Compound  Symmetry  System  Method  Remark  Result  measured
ordered Mg0.5Zn0.5O  P3m1  +4.5% uniaxial strain along [0001], other dimensions held  rigid-ion Morse (force field)  -  strain energy per atom 11.41 meV per atom; uniaxial tensile stress (negative in compression) 6.973 GPa  -
hexagonal Al4SiC4  -  +1.5% biaxial strain in the (0001) plane  HSE06  -  a-axis lattice constant 3.320 Å; c lattice constant 21.58 Å; mass density 2.968 g/cc; average nearest-neighbor distance 1.943 Å; minimum first-shell distance around C 1.857 Å; distance from C to its farthest first-shell neighbor 2.166 Å  unstrained Al4SiC4 (hexagonal, P63mc): density 3.03 g/cm³; unstrained Al4SiC4 (8H, P63mc): a = 3.277, c = 21.676 Å (X-ray diffraction)
1T-titanium disulfide  -  +1% uniaxial strain along [11-20]  r2SCAN+D3(BJ)  doubtful  softest optical mode frequency at q = 0 (negative if unstable) 134.4 cm^-1  -
HfTiAl2  P4/mmm  -  PBEsol  without LO-TO splitting  top zone-centre optical mode 311 cm^-1  -